DFT results

According to rev-vdW-DF2, the reaction Si2H6* → SiH3SiH2* + H* on Ni/Si-terminated NiSi(111) precovered with 1.9 (Cp) per nm² (1.54 nm² cell) (remark: getting through the layer probably has a higher barrier) has a Si-H distance in the transition state (breaking bond) of 1.91 Å, a magnitude of the transition state's imaginary frequency (rigid slab) of 117 cm-1, a net Bader charge on the adsorbate in the transition state of -0.44 e and a zero-point correction to the forward barrier of -0.07 eV.